Crystal & Space group & Functional & Remark & Maximum zone-centre vibrational frequency of the computational cell [cm-1] & Mixing enthalpy with respect to Cm LiVSe3 and Cm LiVS3 [meV per atom] \\
\hline
LiVSeS2 & Cm & GGA-PBEsol & doubtful: it relaxed to a cell whose proportions differ from the given one's by over 8% & 508.3 & -12.18 \\